Simulation summary

| Crystal | Space group | System | Theory | Remark | Highest Γ-point phonon frequency [1/cm] |
|---|---|---|---|---|---|
| cubic Mn2RuSn | F-43m, No. 216 | at the lattice parameters of Mn2FeSn | DFT-r2SCAN | without LO-TO splitting | 259 |